{"formula": "NiBrCl", "sg": "Pmn2₁, No. 31", "xc": "r2SCAN+U+rVV10", "nearest neighbours (Ni–Cl) [Å]": 2.40, "nearest neighbours (Ni–Br) [Å]": 2.54}
{"formula": "K2Ac2Zr3O10", "sg": "I4/mmm", "xc": "r2SCAN", "nearest neighbours (Zr–O) [Å]": 1.91, "nearest neighbours (Ac–O) [Å]": 2.65, "nearest neighbours (K–O) [Å]": 2.66}